Simulation summary

Q: What does HSE12 give for scheelite GdAsO4?
A: The m_e* is 0.44 mₑ.

Task: estimate the LDA result for TaSiCSn (Pmm2) (at the lattice parameters of PbSiCSn) (remark: doubtful).
Answer: density of electronic states g(E) within roughly 0.2 eV on either side of the Fermi level 0.882 states/eV per atom